Computed values

Crystal  Symmetry  Theory  Result
Y2Fe2C3  C2/m  r²SCAN  Bader volume averaged over Y sites 13.8 Å3; Bader volume averaged over Fe sites 10.1 Å3; Bader volume averaged over C sites 13.0 Å3
monoclinic FrRbSnO$_{3}$  No. 15  r²SCAN  main component V$_{zz}$ of the EFG tensor at Fr -24.2 ×10²¹ V/m²; EFG asymmetry parameter η at the Fr site 0.80; main component V$_{zz}$ of the EFG tensor at Rb 5.32 ×10²¹ V/m²; EFG asymmetry parameter η at the Rb site 0.92; size of the Rb NMR quadrupolar coupling C$_{Q}$ 17.2 MHz; Rb NQR frequency ν$_{NQR}$ (highest line) 9.71 MHz
Cu2ZrSe3  P21/m  r²SCAN+rVV10  main component V$_{zz}$ of the EFG tensor at Zr 2.90 ×10²¹ V/m²; EFG asymmetry parameter η at the Zr site 0.33; size of the Zr NMR quadrupolar coupling C$_{Q}$ 12.3 MHz; Zr NQR frequency ν$_{NQR}$ (highest line) 3.62 MHz
orthorhombic ordered Sr$_{0.5}$Ca$_{0.5}$Ag$_{2}$  No. 44  r²SCAN  absorption cross section per unit volume of a small sphere in water from 400 to 700 nm 32 μm²/μm³; absorption cross section per unit volume of a small sphere in water from 700 to 1350 nm 6.4 μm²/μm³
triclinic LiCdF$_{4}$  No. 2  r²SCAN  hole mass 12° off the c-axis 4.6 m0; hole mass 15° off the (010) normal 8.5 m0; hole effective mass at 9° from the normal to the bc plane 11 m0
Th2Cd3Sn3  Pmmm  r²SCAN  mean atomic volume 26.0 Å³/atom
orthorhombic KZnGaF$_{6}$  No. 74  r²SCAN  enthalpy of formation -2.86 eV per atom
trigonal Ta$_{2}$MoTe$_{2}$S$_{4}$  No. 156  r²SCAN+rVV10  nearest-neighbour Ta–S distance 2.48 Å; nearest-neighbour Mo–Te distance 2.70 Å
monoclinic HfTi$_{2}$Ni$_{3}$PdAs$_{4}$  No. 6  r²SCAN  N(E$_{F}$) with SOC 0.15 per eV per atom
monoclinic Pt$_{5}$In$_{2}$S$_{6}$  No. 14  r²SCAN  bulk modulus K 70 GPa
tetragonal Ag$_{2}$HgCl$_{4}$  No. 121  r²SCAN+rVV10  E_above_hull 87 meV per atom; cohesive energy (E$_{coh}$) 2.42 eV per atom; ρ 5.04 g/cm3; spin-orbit-corrected formation energy per atom -0.656 eV per atom
triclinic CsAuSiH$_{6}$  No. 1  r²SCAN  mean atomic volume 17.1 Å³/atom